Calculated properties

Q: What does r²SCAN+U give for gillespite I (BaFeSi4O10)?
A: The formation energy is -3.00 eV atom⁻¹.

Task: estimate the r²SCAN result for Cu2Mg10Zn13Te24 (Pm).
Answer: formation energy -0.71 eV atom⁻¹

Task: estimate the r²SCAN result for Hf3N4 (Pnma).
Answer: formation energy -1.87 eV atom⁻¹

Q: What does r²SCAN give for MnFe (Pmma)?
A: The formation energy is 0.14 eV atom⁻¹.

Q: What does r²SCAN give for Be2HfN2 (P63/mmc)?
A: The formation energy is -1.22 eV atom⁻¹.

Q: What does r²SCAN+rVV10 give for CsGaSb4Si2Se12 (Cc)?
A: The formation energy is -0.52 eV atom⁻¹.

Task: estimate the r²SCAN result for ThAu2InAl (Pnma) (non-spin-polarized).
Answer: formation energy -0.65 eV atom⁻¹

Q: What does rev-vdW-DF2 give for Nb7PdSe (P4/nmm)?
A: The formation energy is -0.25 eV atom⁻¹.

Task: estimate the r²SCAN+rVV10 result for NaAlSnP2 (Pnma).
Answer: formation energy -0.46 eV atom⁻¹

Q: What does r²SCAN give for Au2Ti6N5 (R-3m)?
A: The formation energy is -1.58 eV atom⁻¹.

Q: What does r²SCAN give for Li2SiSe2S (Cmc21)?
A: The formation energy is -1.06 eV atom⁻¹.

Q: What does r²SCAN give for Mn3Fe3Ge2 (P-6m2)?
A: The formation energy is -0.04 eV atom⁻¹.

Q: What does r²SCAN give for YNiO3 (Pnma)?
A: The formation energy is -2.52 eV atom⁻¹.

Task: estimate the r²SCAN+rVV10 result for NaPb2BiSe2S2 (R-3m).
Answer: formation energy -0.76 eV atom⁻¹

Q: What does r²SCAN give for L10 CoPt?
A: The formation energy is -0.14 eV atom⁻¹.

Q: What does r²SCAN+U give for La24V7BO48 (Pm)?
A: The formation energy is -3.46 eV atom⁻¹.

Task: estimate the r²SCAN+rVV10 result for laitakarite (Bi4Se2S).
Answer: formation energy -0.31 eV atom⁻¹

Task: estimate the r²SCAN result for RbCr3O5 (C2/m).
Answer: formation energy -2.30 eV atom⁻¹

When CdF2 (Fm-3m) is measured, the formation enthalpy is -697.1 kJ/mol, or -2.408 eV/atom (298 K).
Q: What does HSE06 give for CdF2 (P42/mnm)?
A: The formation energy is -2.31 eV atom⁻¹.

Q: What does r²SCAN give for Ti10Ge5N18 (Cm)?
A: The formation energy is -1.19 eV atom⁻¹.

Q: What does r²SCAN give for V11Pt5 (P-4m2) (non-spin-polarized)?
A: The formation energy is -0.49 eV atom⁻¹.

Task: estimate the r²SCAN result for La3ErO6 (R-3).
Answer: formation energy -3.75 eV atom⁻¹

Q: What does r²SCAN give for FeGe16Si6O44(PO4) (C2)?
A: The formation energy is -2.07 eV atom⁻¹.

Task: estimate the r²SCAN+rVV10 result for Na2Zn7Sn2As8 (P42/nmc).
Answer: formation energy -0.32 eV atom⁻¹